Computed values

When a pair made of a N-on-O substitution and a Si-on-Zr substitution in monoclinic zirconia (P2$_1$/c, No. 14) (charge +2, spin 1/2, on the O site with 3 Zr at a mean 2.09 Å, about C1 symmetry, nucleus: Zr with 7 O at 2.04 to 2.33 Å, 4.4 Å from the atom with the most spin) is calculated with HSE (remark: the isotropic part is numerically unsure by about 3 MHz; the isotropic part lacks core polarization), the principal ⁹¹Zr hyperfine value (smallest in size) is -3.11 MHz, the principal ⁹¹Zr hyperfine value (middle in size) is -3.25 MHz and the principal ⁹¹Zr hyperfine value (largest in size) is -5.24 MHz.